DFT results

| Compound | Symmetry | System | Functional | Average isomer shift relative to CaSnO₃ or SnO₂ [mm/s] |
|---|---|---|---|---|
| Pd-Ag-Au-Sn compound PdAgAuSn₂ | #129 | Mössbauer signal from 119Sn nuclei | r2SCAN | 2.31 |
| tin antimonide Sn₄Sb₃ | #166 | Mössbauer signal from 119Sn nuclei | r²SCAN+rVV10 | 2.69 |
| Sn3Se2S | P-3m1 | 119Sn Mössbauer spectrum | r²SCAN+rVV10 | 3.71 |
| Hf-Co-Sn compound HfCo₂Sn₂ | #59 | Mössbauer signal from 119Sn nuclei | r2SCAN | 1.54 |
| Y6MnSn2S14 | P3 | 119Sn Mössbauer spectrum | r2SCAN | 1.36 |
| Sn₃AsS₆ | #11 | Mössbauer signal from 119Sn nuclei | r²SCAN+rVV10 | 2.37 |
| Ga-Sn compound Ga₃Sn₅ | #123 | Mössbauer signal from 119Sn nuclei | r2SCAN | 2.78 |
| Sr-Sn compound Sr₃Sn₁₃ | #38 | Mössbauer signal from 119Sn nuclei | r2SCAN | 2.61 |
| Sr2Pd3GaSn4 | P-4m2 | 119Sn Mössbauer spectrum | r2SCAN | 1.88 |
| In-Sn-Bi compound In₃Sn₄Bi | #31 | Mössbauer signal from 119Sn nuclei | r2SCAN | 2.51 |
| Y-Ir-Sn compound Y₄IrSn₃ | #25 | Mössbauer signal from 119Sn nuclei | r2SCAN | 1.86 |
| MgIn4Sn5 | P4/mmm | 119Sn Mössbauer spectrum | r2SCAN | 2.75 |
| AuSn4As3 | R3m | 119Sn Mössbauer spectrum | r²SCAN+rVV10 | 2.33 |
| Sn₃S₂Cl₂ | #12 | Mössbauer signal from 119Sn nuclei | r²SCAN+rVV10 | 3.65 |
| Ba-Au-Ga-Sn compound Ba₂Au₃GaSn₄ | #115 | Mössbauer signal from 119Sn nuclei | r2SCAN | 2.10 |
| La-Y-Sn compound LaYSn₆ | #123 | Mössbauer signal from 119Sn nuclei | r2SCAN | 2.48 |
| C8H8O14P2Sn4 | P21/c | 119Sn Mössbauer spectrum | r²SCAN+rVV10 | 3.28 |
| La2RhIr3Sn4 | P-4m2 | 119Sn Mössbauer spectrum | r2SCAN | 1.56 |
| CaIr3Sn7 | R-3c | 119Sn Mössbauer spectrum | r2SCAN | 1.91 |
| La3Al2Sn3 | Cmcm | 119Sn Mössbauer spectrum | r2SCAN | 1.91 |
| Sn₆PoSe₅ | #12 | Mössbauer signal from 119Sn nuclei | r²SCAN+rVV10 | 3.63 |
| Mg2GaSn2 | Cmc21 | 119Sn Mössbauer spectrum | r2SCAN | 2.36 |
| Mg-Mn-Sn compound MgMn₆Sn₆ | #191 | Mössbauer signal from 119Sn nuclei | r2SCAN | 1.96 |
| Y-Fe-Sn compound Y₂FeSn₄ | #38 | Mössbauer signal from 119Sn nuclei | r2SCAN | 2.00 |
| strontium tin sulfide SrSn₂S₃ | #14 | Mössbauer signal from 119Sn nuclei | r²SCAN+rVV10 | 3.47 |
| ordered Ba₀.₈Sr₀.₂SnO₃ | #123 | Mössbauer signal from 119Sn nuclei | r2SCAN | 0.00 |
| BaMg2Sn2 | P4/nmm | 119Sn Mössbauer spectrum | r2SCAN | 1.94 |